Computed values

## a-InZnO (In:Zn = 1:3), metal with a share of the trapped electrons at interstitial H (charge -1; with two electrons trapped on metals)
HSE06 ΔSCF on r²SCAN geometries results
remark: not checked against measurements; a learned potential made the glass; most sites may ionize in a larger cell; some sites include a lasting rearrangement of the glass; most sites are probably less stable than at charge +1
1σ width of the Zn 2p core-level shift (CLS) distribution for the 20 sites where that species is Zn: 0.34 eV